Computed values

La2Ga2Al5 (P4/mmm)
functional: r2SCAN
volume per atom: 21.1 Å³/atom